{"formula": "amorphous InGaZnO4 with a low mass density of 5.53 g cm⁻³", "case": "O atom (bonded to 1 In, 1 Ga and 2 Zn at 1.80 to 2.29 Å), melt-quench model no. 1, without defects", "xc": "LAK on r2SCAN geometries", "remark": "such values missed their lab check; a learned potential made the glass; the sign means little, as η is near 1", "quadrupole coupling C_Q of ¹⁷O [MHz]": 2.15}
{"formula": "free pair of neutral sulfur and tellurium atoms", "case": "lowest state found, referenced to the free atoms", "xc": "scalar-relativistic ωB97M-V", "remark": "not checked against measurements", "interaction energy (2.2 Å apart) [eV]": -3.478}
{"formula": "initially bare Ir(100), after adsorbing 3.4 H per nm²", "case": "removal of one surface atom as Ir(g), 1.18 nm² cell", "xc": "RPBE//r2SCAN+rVV10", "remark": "not checked against measurements; an upper bound", "removal energy (at the easiest site found, with any ligands taken from the surface) [eV]": 7.54}
{"formula": "formation of SiH(OH)(GeH3)2 and GeH4 from H2O and SiH(GeH3)3 in aqueous solution", "case": "1 molar in pure water, molecules treated as undissociated, explicit solvent omitted", "xc": "LC-ωPBE-D3(BJ)/SMD//B3LYP-D4", "remark": "checked against only a few measurements", "Gibbs energy of reaction at 25 °C [kJ/mol]": -39.9}
{"formula": "removal of O2CH from gaseous Zn(O2CH)2 to leave Zn(O2CH)", "xc": "CCSD(T)//ωB97X-D3(BJ)", "remark": "not checked against measurements", "bond dissociation energy at 0 K [eV]": 4.82}
{"formula": "Si(110) slab with the remaining surface sites capped by H atoms", "case": "reaction SiCl3* + H* → SiCl2* + HCl(g) (elimination from an adsorbed fragment; the group's Cl leaves with the other site's H, and its Si atom bonds to that site) at two bonded surface atoms (Si-SiCl3 and Si-H), 1.25 nm² supercell", "xc": "transition-state theory on r2SCAN+rVV10", "remark": "not checked against measurements", "log10 of the rate constant of crossing the barrier in s⁻¹ (400 °C)": -8.2, "log10 of the rate constant of crossing the barrier in s⁻¹ (600 °C)": -3.2, "log10 of the rate constant of crossing the barrier in s⁻¹ (800 °C)": 0.0, "log10 of the rate constant of crossing the barrier in s⁻¹ (1000 °C)": 2.1}
{"formula": "ZrO2 in the tetragonal P42/nmc structure with Pb replacing 6.25% of the cations, charge-balanced by vacancies on 3.12% of the O sites", "case": "fully relaxed, single Zr30Pb2O62 SQS", "xc": "r2SCAN+rVV10", "remark": "not checked against measurements", "Hill bulk modulus [GPa]": 185, "Hill shear modulus [GPa]": 60}
{"formula": "NaCl-type ZnO with Mg substituting 16.7% of the cations", "case": "fully relaxed, single Zn40Mg8O48 SQS", "xc": "DFT-LDA", "remark": "not checked against measurements", "lattice constant a [Å]": 4.204}
{"formula": "Ruddlesden–Popper (RP) compound Sr3Hf2O7", "case": "(001) film at +2% biaxial strain, space group Cmc21, the ideal Ruddlesden-Popper cell's axes a ≤ b, single domain at 0 K and fixed strain", "xc": "r2SCAN+rVV10 with PBEsol's Born charges and ε∞", "remark": "not checked against measurements; the cell is polar, so this may be a frozen ferroelectric's response", "permittivity between fields of ±1 MV/cm (normal to the film)": 15.9, "polarization induced by 1 MV/cm (normal to the film) [μC/cm²]": 1.32, "energy density stored at 1 MV/cm (normal to the film) [J/cm³]": 0.65}
{"formula": "a (001) superlattice of rock-salt SrO and BaO", "case": "2 and 1 cation planes in turn, stress-free, space group I4/mmm", "xc": "GGA-PBEsol", "remark": "not checked against measurements", "lowest zone-center optical phonon (24-atom cell, no LO-TO splitting) [cm-1]": 51, "highest zone-center optical phonon (24-atom cell, no LO-TO splitting) [cm-1]": 457}
{"formula": "ZrO2 in the tetragonal P42/nmc structure with Sr replacing 3.12% of the cations, charge-balanced by vacancies on 1.56% of the O sites", "case": "film constrained in plane to the (111) net of the polar phase, biaxially strained by -2%, own lowest-energy orientation, alloy modeled by one Zr31SrO63 SQS", "xc": "DFT-LDA", "remark": "not checked against measurements", "mean optical permittivity": 5.52}
{"formula": "short-circuited SrRuO3/BaTiO3/SrRuO3 (001) capacitor with a tetragonal P4mm film and RuO2-terminated electrodes", "case": "17 cation planes thick, ending in BaO, cubic perovskite SrRuO3 strained to fit the film, abrupt single-domain model, with Ca in place of all the outermost cations at its top interface", "xc": "RPBE on r2SCAN+rVV10 geometries", "remark": "not checked against measurements; sensitive to spin; a band edge may be pinned at the Fermi level; a band edge is near the Fermi level in r2SCAN+rVV10, so carriers may spill into the film; such voltages were far off in lab checks, mostly with the wrong sign", "built-in voltage (top electron barrier minus bottom, at zero displacement field) [V]": 0.04}
{"formula": "I-covered Cu(110) at a coverage of 8.4 I atoms/nm², starting from the clean surface", "case": "removal of one surface atom as CuI2(g), 0.72 nm² surface cell", "xc": "rev-vdW-DF2//r2SCAN+rVV10", "remark": "not checked against measurements; a rebuilt layer, which a real surface needn't reach; an upper bound", "removal energy (at the easiest site found, with any ligands taken from the surface) [eV]": 1.61}
{"formula": "a-InGaZnO (In:Ga:Zn = 1:1:4)", "case": "O atom (bonded to 2 In and 2 Zn; to 1 In, 1 Ga and 2 Zn without the defect; 2.52 Å from the defect) at interstitial H (charge -1; as H on metal; nearest metals Ga at 1.5 Å, In at 2.3 Å, Zn at 2.5 Å, Zn at 2.5 Å and Zn at 3.1 Å)", "xc": "r²SCAN", "remark": "not checked against measurements; a learned potential made the glass; usually not the lowest form at this charge; includes a lasting rearrangement of the glass; without the cell's charged background, about 0.2 eV higher per unit of positive charge; with the core hole its sign may differ", "initial-state O 1s binding-energy shift (relative to its element's mean in the defect-free film) [eV]": -0.18, "initial-state O 1s binding-energy shift (relative to the same atom without the defect) [eV]": -0.27}
{"formula": "clean (110) facet of Mo", "case": "reaction MoOF4 → MoOF3* + F* at a full inhibitor layer of (dimethylamino)trimethylsilane (bound by SiMe3(NMe2) → SiC5H14N* + ½ H2; 2.0 per nm²), surface cell area 1.54 nm², p = 10 Pa", "xc": "transition-state theory on optB88-vdW//r2SCAN+rVV10", "remark": "not checked against measurements; the inhibitors move aside, over an unknown barrier; the product can fall back, so it assumes a further step that takes 1 s; with estimated vibrations", "log10 of the net rate per site in s⁻¹, ignoring competing reactions (250 °C)": 0.1, "log10 of the net rate per site in s⁻¹, ignoring competing reactions (400 °C)": 0.1, "log10 of the net rate per site in s⁻¹, ignoring competing reactions (550 °C)": 0.1}
{"formula": "4H-SiC (P63mc) with Bi on 2.08% of the C sites (1.0×10²¹ cm⁻³)", "case": "periodic array of neutral dopants, site beside 4 Si (hexagonal), at the undoped r2SCAN lattice, site symmetry 3m, no spin-orbit coupling", "xc": "HSE06 on r2SCAN geometries", "remark": "not checked against measurements; another form is close in energy, and other methods may prefer it", "Fermi level above the conduction band edge (undoped host with as many electrons in jellium) [eV]": 0.334}